MnHfF$_6$ in Fm$\bar{3}$m by MGGAC → largest atomic spin magnetic moment 4.676 Bohr magnetons